- ZrTiMo2Si4 (Pmm2, #25): LAK (remark: doubtful: it includes the strain energy of another functional's geometry) formation energy per atom -0.22 eV/atom
- Fe4Co3Ni (P4/mmm, #123): SCAN (remark: doubtful: it includes the strain energy of another functional's geometry) formation energy per atom -0.19 eV/atom
- Ga2TeS (Ima2, #46): optB88-vdW (remark: doubtful: it includes the strain energy of another functional's geometry) formation energy per atom -0.42 eV/atom
- Ni2AuSn (P4/mmm, #123): LDA formation energy per atom -0.16 eV/atom
- VGe2Sb (R3m, #160): GGA-PBEsol formation energy per atom 0.16 eV/atom
- SnZnSe2 (P4/mmm, #123): GGA-PBEsol (remark: doubtful: it includes the strain energy of another functional's geometry) formation energy per atom -0.04 eV/atom
- HfTa2MoC4 (Pmm2, #25): MS2 (remark: doubtful: it includes the strain energy of another functional's geometry) formation energy per atom -0.50 eV/atom
- Pb3Si2C3 (P3m1, #156): GGA-PBE formation energy per atom 0.86 eV/atom
- InAgO (Cmme, #67): LDA (remark: doubtful: it includes the strain energy of another functional's geometry) formation energy per atom -0.39 eV/atom
- ScAlN2 (Pna2_1, #33): GGA-PBE (remark: doubtful: it includes the strain energy of another functional's geometry) formation energy per atom -1.50 eV/atom
- Na2KSe3 (Amm2, #38): GGA-PBE formation energy per atom -0.84 eV/atom
- AgLi3O8 (Amm2, #38): SevenNet-0 (machine-learned potential) (remark: doubtful: it includes the strain energy of another functional's geometry) formation energy per atom -0.29 eV/atom
- GeSiO4 (Ima2, #46): r²SCAN (remark: doubtful: it includes the strain energy of another functional's geometry) formation energy per atom -2.33 eV/atom
- Sn2GeSi5 (Cmm2, #35): GGA-PBE formation energy per atom 0.13 eV/atom
- Fe5SnN6 (C2/m, #12): LDA (remark: doubtful: it includes the strain energy of another functional's geometry) formation energy per atom -0.12 eV/atom
- CdZnTeSe (I2_12_12_1, #24): MACE-MPA-0 (machine-learned potential) formation energy per atom -0.57 eV/atom